Simulation summary

When H interstitial near the Si3N4–Si(111) interface (host a-Si3N4, depth from interface 2: 3.1 Å, bonded neighbors: 2 Si at q = +1, 1 Si at q = -1) is calculated with r²SCAN (remark: one site in one model; includes a wider rearrangement of the stack; the H stays a proton, with its electrons on the stack's own atoms; not converged with the cell's size; its depth differs with its charge; the same calculation in HSE06 missed its lab check), the effective correlation energy U_eff at charge state 0 is -0.83 eV.